Simulation summary

[SevenNet-0 (machine-learned potential)] HfZrTiN3 (space group P3m1), (11-20) surface, 9.4 Å film: surface energy γ = 2.23 J m⁻²
[DFT-LDA] rock-salt NaF (space group Fm-3m), (001) surface, 13.9 Å film (remark: doubtful: it includes the strain energy of another functional's geometry): surface energy γ = 0.42 J m⁻²
[r2SCAN meta-GGA] Nb2Mo3 (space group C2/m), (100) surface, 19.4 Å film: average DOS within approximately ±0.2 eV of the Fermi level = 0.607 states/eV per atom
[HSE06@PBE] OZn (space group F-43m), (110)-oriented surface, 8.1 Å thick film: conduction band minimum below the vacuum level = 4.60 eV [expt.: OZn (P63mc): electron affinity 4.3 eV (quoted as conduction band energy)]